{"compound": "Hf3SiGe2O12", "space_group": "P2, monoclinic", "method": "DFT-PBE", "ρ_calc [g/cm³]": 4.195, "average nearest-neighbour interatomic distance [Å]": 1.775, "lattice parameter a [Å]": 5.743, "cell parameter along the b axis [Å]": 6.255, "lattice parameter c [Å]": 9.936, "β (conventional cell) [degrees]": 92.54}
{"compound": "SiSBr2", "space_group": "C2/m, monoclinic", "method": "vdW-DF", "calculated bandgap energy [eV]": 0.0}